Si(100)-(2×1) surface with all dimers doubly occupied by Br (one per dimer atom), one impact of a neutral 25 eV Ar atom, incident along the normal, aimed at a point 0.1 Å from the highest Si atom, on a line that passes 0.77 Å from Br 2.1 Å above the top and 0.10 Å from Si at the top, slab at 0 K, depths below the host's highest atom, negative above it by r2SCAN molecular dynamics (remark: one trajectory, not a mean) → kinetic energy (KE) of the substrate atoms at a simulation time of 1.2 fs 0.00 eV, kinetic energy (KE) of the substrate atoms at a simulation time of 7.1 fs 0.00 eV, kinetic energy (KE) of the substrate atoms at a simulation time of 13 fs 0.00 eV, kinetic energy (KE) of the substrate atoms at a simulation time of 19.2 fs 0.15 eV, kinetic energy (KE) of the substrate atoms at a simulation time of 26.9 fs 3.90 eV, kinetic energy (KE) of the substrate atoms at a simulation time of 28.7 fs 6.01 eV
bare Pt(111) slab, one impact of a neutral 14.3 eV Xe atom, θi = 45° from the normal, impact parameters b1 = 1.84 Å and b2 = 1.91 Å (both top-layer Pt), Ts = 0 K, depth = 0 at the topmost host atom, negative above by r2SCAN molecular dynamics (remark: one trajectory, not a mean) → kinetic energy (KE) of the substrate atoms at a simulation time of 90.2 fs 1.09 eV, kinetic energy (KE) of the substrate atoms at a simulation time of 108.2 fs 2.47 eV, kinetic energy (KE) of the substrate atoms at a simulation time of 116.3 fs 3.29 eV, kinetic energy (KE) of the substrate atoms at a simulation time of 129.3 fs 4.41 eV, kinetic energy (KE) of the substrate atoms at a simulation time of 170.5 fs 3.32 eV, kinetic energy (KE) of the substrate atoms at a simulation time of 210.8 fs 2.18 eV
bare W(110) slab, one impact of a neutral 5 eV Cl atom, normal incidence, aimed 0.1 Å from the topmost W atom, impact parameters 0.10 Å to top-layer W and 1.48 Å to W lying 2.1 Å below the top, slab temperature 0 K, depth measured from the topmost host atom (negative above it) by r2SCAN molecular dynamics (remark: one trajectory, not a mean) → kinetic energy (KE) of the substrate atoms at a simulation time of 1.3 fs 0.00 eV, kinetic energy (KE) of the substrate atoms at a simulation time of 11.5 fs 0.01 eV, kinetic energy (KE) of the substrate atoms at a simulation time of 21 fs 0.04 eV, kinetic energy (KE) of the substrate atoms at a simulation time of 33.6 fs 0.60 eV, kinetic energy (KE) of the substrate atoms at a simulation time of 37.1 fs 1.66 eV, kinetic energy (KE) of the substrate atoms at a simulation time of 50.1 fs 2.51 eV
graphite(0001), one impact of a neutral 5 eV Ar atom, incident at 45° from the normal, on a line that passes 2.00 Å from C at the top and 1.01 Å from C at the top, slab at 0 K, depths below the host's highest atom, negative above it by r2SCAN molecular dynamics (remark: the total energy wasn't well conserved; one trajectory, not a mean) → kinetic energy (KE) of the substrate atoms at a simulation time of 1.3 fs 0.00 eV, kinetic energy (KE) of the substrate atoms at a simulation time of 15.6 fs 0.01 eV, kinetic energy (KE) of the substrate atoms at a simulation time of 28.6 fs 0.04 eV, kinetic energy (KE) of the substrate atoms at a simulation time of 44.2 fs 0.23 eV, kinetic energy (KE) of the substrate atoms at a simulation time of 52 fs 0.51 eV, kinetic energy (KE) of the substrate atoms at a simulation time of 62.4 fs 1.01 eV